Computed values

mBJ run on K2HgSiTe4 (space group I-42m, No. 121) finished: calculated lowest direct bandgap = 1.447 eV
HSE06+BSE run on PF3 (space group P63, No. 173), at p = 4 GPa finished: E_b^exc of the direct-exciton ground state = 2.014 eV, optical gap (lowest bright exciton) = 5.495 eV, index of refraction at 589 nm (excitons included) = 1.656